{"compound": "CsGeCl3", "space_group": "No. 160", "method": "GGA-PBEsol", "low-frequency dielectric constant": 17}
{"compound": "rutile HfO2", "space_group": "P42/mnm", "method": "GGA-PBE", "low-frequency dielectric constant": 28, "experimental value": "HfO2 (phase not stated): static permittivity 25 (298 K)"}